tetragonal CuAl2 (110) with a hexagonal Ta2AlC (0001) overlayer / r2SCAN+rVV10 / work of separation: 3.91 J m⁻² / shortest film–substrate distance: 2.65 angstrom / Φ(film) − Φ(substrate): 0.54 eV
fcc Ag (111) on top of trigonal HfS2 (0001) / r2SCAN+rVV10 with HSE06 band edges (remark: this method failed a lab check: a barrier's change between two metals on one substrate) / n-SBH: 0.22 eV / p-SBH: 1.62 eV
amorphous SiO2/predominantly crystalline HfO2 with an oxide layer of 50% ytterbium and 50% zirconium at 3.6×10¹⁴ cations/cm² / r2SCAN with HSE06's opening (remark: a learned potential made the glass; this method failed its lab check; 4f levels left out) / calculated Eg(slab): 5.144 eV
Ga0.5625Al0.4375Sb/In0.75Al0.25As0.6875Sb0.3125 heterostructure grown on GaSb(001) / HSE06 + SOC / ΔEc (second layer relative to the first layer): -0.828 eV / ΔEv (first layer relative to the second layer): 0.243 eV / calculated Eg(first layer): 1.120 eV / calculated Eg(second layer): 0.534 eV
orthorhombic Ag3PSe4 (010)/rhombohedral KLuS2 (0001) interface / r2SCAN+rVV10 with HSE06 band edges / ΔEv (film relative to the substrate): -1.25 eV / ΔEc (film relative to the substrate): -3.20 eV
GaAs on Ge(001) with C incorporated on Ge sites at the interface, 1.55×10¹⁴ cm⁻² / r²SCAN / energy of the substitutional solute deep inside the Ge region, relative to the primary interface site: 0.33 eV / substitutional impurity energy in the seventh atomic plane of germanium, referenced to the principal interface site: 0.33 eV / energy at the substitutional site in the third Ge atomic layer relative to the main interface site: 0.37 eV / energy at the substitutional site in the second Ge atomic layer relative to the main interface site: 0.00 eV / site energy w.r.t. the main interface site (substitutional, 1st Ge atomic layer): 0.86 eV
GaSb/Ga0.875Al0.125Sb heterostructure grown on AlSb(001) / HSE06 + SOC / ΔEc (second layer relative to the first layer): 0.076 eV / ΔEv (first layer relative to the second layer): 0.064 eV / calculated Eg(first layer): 0.466 eV / calculated Eg(second layer): 0.606 eV
PdSb2/β-Ga2O3 (001) stack / r²SCAN / interfacial energy per unit area (γ_int): 1.57 J m⁻²